DFT results

We ran r2SCAN on Mn replacing Fe (9-fold site) in HfFe5B2 (space group Immm) (1 in every 15 substituted) and found that its DOS within ~0.4 eV of E_F is 0.394 states/eV per atom, its spin polarization P close to the Fermi level is 2.36 %, its net magnetic moment of the simulation cell (spin only) is 32.17 μ_B and its largest atomic spin magnetic moment is 2.429 μ_B. When Ni substituting for Co in TiCoSi (space group P-62m) (1 in 9) is calculated with PBEsol, the substitution energy E_sub is -0.03 eV. When barium iron tantalate (space group Fm-3m) is calculated with PBEsol (remark: not the ground state), the computed ε(lowest unoccupied) − ε(highest occupied) is 0.092 eV. When LaAg2Sn (space group P6_3/mmc) is calculated with r2SCAN, the atomic volume is 24.2 Å^3/atom. We ran vdW-DF-C09 on a (100)-oriented surface of BaAg2SnS2Se2 (space group C2) (d_slab = 12.3 Å) (remark: doubtful: it includes the strain energy of another functional's geometry) and found that its surface formation energy is 0.49 J/m^2. When Ba substituting for Ca (next to 8 Ge and 4 Pt) in Ca2PtGe3 (space group P6/mmm) (1 in 8) is calculated with r²SCAN+SOC (remark: doubtful: it includes the strain energy of another functional's geometry), the substitution energy E_sub is 0.45 eV. We ran LDA on a (10-10)-oriented surface of FeIrGa (space group P-62m) (d_slab = 16.4 Å) and found that its magnetization M is 0.98 μ_B/atom. When a (100)-oriented surface of molybdenum diarsenide (space group Cmc2_1) (d_slab = 9.7 Å) is calculated with HSE06, the computed band gap is 0.00 eV. Experimentally, bulk MoAs2 (C2/m) has a band gap of 0 eV (a metal, no gap). When a neutral missing Bi atom (site 1 of 4) in Ca4Ni3Bi8 (space group P-4m2) (30-atom simulation cell, with respect to the elemental phases) is calculated with PBEsol (remark: doubtful), the defect formation enthalpy ΔH_f is 0.92 eV. We ran r2SCAN on B substituting for C (site 1 of 3) in TiHfCN (space group P4mm) (1 in 12) and found that its lattice parameter a is 3.147 angstrom, its c is 13.42 angstrom, its average distance from the dopant site to its 6 nearest neighbors is 2.229 angstrom and its atomic volume change ΔΩ/Ω_0 is 0.429 %. When a neutral missing O atom (next to 1 Al, 1 In and 2 Mg) in MgInAlO4 (space group Cm) (supercell of 28 atoms) is calculated with HSE06, the computed largest spacing between adjacent energy levels near the Fermi level is 2.696 eV and the computed ε(lowest unoccupied) − ε(highest occupied) is 2.696 eV. We ran CAM-B3LYP on InGa6As7 (space group R3m) and found that its computed largest spacing between adjacent energy levels near the Fermi level is 3.339 eV and its computed ε(lowest unoccupied) − ε(highest occupied) is 3.339 eV.